First-principles data

compound; symmetry; functional; result
LiNi2TiO6; R3; r2SCAN meta-GGA; magnetic moment 0.30 μB per atom
K2FeVBr6; P2_1/c, #14; r²SCAN+U; volume 28.3 Å³ per atom
Ba2YBiO6; I4/m, #87; r2SCAN meta-GGA; "density 7.00 g/cm³; energy above competing phases -109 meV/atom; cohesive energy 5.43 eV/atom"
ScAl(BO3)2; R-3, #148; GGA-PBE; "density 3.43 g/cm³; cohesive energy 6.73 eV/atom"
NaBaAgS2; I-4m2, #119; HSE06 hybrid DFT; formation energy -1.25 eV per atom
SrIr2ZnIn2; P6/mmm, #191; r2SCAN meta-GGA; "density 10.40 g/cm³; energy above competing phases 93 meV/atom; cohesive energy 4.05 eV/atom; states at Fermi level 0.44 per eV per atom"
Cs2CoFeO6; Pm, #6; r²SCAN+U; formation energy -1.09 eV per atom
Fe3Se5S; P2/m, #10; r2SCAN meta-GGA; formation energy -0.32 eV per atom